Calculated properties

Calculations on the In_Si–V_Si pair in Si (charge -2, spin 1/2, about C2h symmetry, nucleus: Si with 4 Si at 2.35 to 2.36 Å, 3.91 Å from the atom with the most spin, mean of 4 alike) with HSE06 (remark: the isotropic part lacks core polarization) yield a ²⁹Si Fermi contact term of -9.27 MHz and an anisotropic ²⁹Si hyperfine constant b (A∥ = a + 2b) of -1.93 MHz.

Calculations on the Ge_Si–V_C pair in 4H-SiC (4H polytype, charge +1, spin 1/2, on the hexagonal site of Si and the quasi-cubic site of C, about Cs symmetry, nucleus: Si with 3 C at 1.84 to 1.89 Å, 3.27 Å from the atom with the most spin) with PBEsol on HSE06 geometries (remark: the isotropic part lacks core polarization) yield a ²⁹Si Fermi contact term of -87.8 MHz and an anisotropic ²⁹Si hyperfine constant b (A∥ = a + 2b) of -12.0 MHz.

Calculations on B on Si's site next to Mg on Si's site in alpha-quartz SiO2 (P3221) (charge 0, spin 1/2, about C1 symmetry, nucleus: Si with 4 O at 1.57 to 1.66 Å, 4.27 Å from the atom with the most spin) with HSE06 (remark: the isotropic part lacks core polarization) yield a ²⁹Si Fermi contact term of -0.60 MHz and an anisotropic ²⁹Si hyperfine constant b (A∥ = a + 2b) of -0.25 MHz.

Calculations on interstitial Fe in β-Si3N4 (P63/m) (charge +1, spin 3/2, about S6 symmetry, nucleus: Si with 4 N at 1.72 to 1.76 Å, 3.47 Å from the atom with the most spin, mean of 6 alike) with HSE06 (remark: the isotropic part lacks core polarization) yield a ²⁹Si Fermi contact term of 0.91 MHz and an anisotropic ²⁹Si hyperfine constant b (A∥ = a + 2b) of -0.35 MHz.